Formula; Space group; Functional; Remark; Result
TaNiCo4; F-43m, cubic; DFT (PBEsol); -; average volume per atom 11 Å³/atom
Cd2Hg2ZnSe5; R3m; BEEF-vdW; without LO-TO splitting; maximum zone-center phonon frequency (no LO-TO splitting) 204 1/cm